DFT results

We ran DFT-HSE06 on the (110) surface plane of Fe3Co3Pt2Ni2 [P4mm, No. 99] (film thickness 5.9 Å) and found that its net spin moment is 1.77 μB/atom. When a (100) film of MnNi4Ge (about 11 Å thick, orientation given in the ordered crystal's axes, with gold in place of the outermost nickel) is calculated with DFT-r2SCAN, the net spin moment is 0.75 μB/atom. We ran DFT-r2SCAN on Na2CuF4 [P2_1/c, No. 14] and found that its net spin moment is 0.14 μB/atom. We ran DFT-HSE06 on the (010) surface plane of Sc2V2O7 [C2/m, No. 12] (film thickness 13.3 Å) and found that its net spin moment is 0.18 μB/atom. When Fe6Co [R-3, No. 148] is calculated with DFT-r2SCAN, the net spin moment is 2.45 μB/atom. We ran PBEsol+SOC on Li3CeSb2 [P-3m1, No. 164] and found that its net spin moment is 0.15 μB/atom. In experiments on Fe0.625Ni0.375 (alloy), the saturation moment per atom is 1.914 μB (2 K, mean moment, mainly fcc). When Ni3Fe5 [Cmmm, No. 65] is calculated with DFT-PBEsol, the net spin moment is 1.74 μB/atom. When Zr2CrN3 [Immm, No. 71] is calculated with DFT-HSE06, the net spin moment is 0.47 μB/atom. When the (11-20) surface plane of ZnMoF6 [R-3, No. 148] (film thickness 5.2 Å) is calculated with DFT-r2SCAN, the net spin moment is 0.25 μB/atom. We ran HISS on Hf2ZrCrN4 [Pmmm] and found that its net spin moment is 0.38 μB/atom. We ran r2SCAN+rVV10 on a sheet of VOCl (vanadium(III) oxychloride) [Pmmn, No. 59] (1 layer thick) and found that its net spin moment is 0.67 μB/atom. We ran DFT-PBEsol on the (11-20) surface plane of CeAgGe [P6_3mc, No. 186] (film thickness 6.7 Å) and found that its net spin moment is 0.27 μB/atom.